r²SCAN+rVV10 run on amorphous Si3N4 with surface concentrations [F] = 4.3 nm⁻² and [NH] = 4.3 nm⁻², etch step (*N)SiF3 + ClF3(g) → *N(ClF2) + SiF4(g) (ClF3 breaking the last Si-N back bond; once the site has reacted with 2 HF), at the Si atom initially coordinated to three F at 1.57, 1.58 and 1.58 Å and one N at 1.67 Å, breaking the 1.67 Å bond, 1.16 nm² supercell (remark: its edge-sharing tetrahedra may be unusually reactive; one patch of a glass that a learned potential made; one site of one small amorphous model; the surface is metastable, as it has a lower form) finished: length of the new N-Cl bond in the product = 1.61 Å